DFT results

trigonal Sn2CuAu (#164), (0001) biaxial strain, ε = +1% / DFT-PBEsol / cell length a 4.273 Å / c-axis length 15.68 Å / ρ 10.00 g/cm^3 / average nearest-neighbor distance ⟨d_NN⟩ 2.662 Å / shortest Au nearest-neighbour distance 2.594 Å / longest Au bond length in the first coordination shell 2.846 Å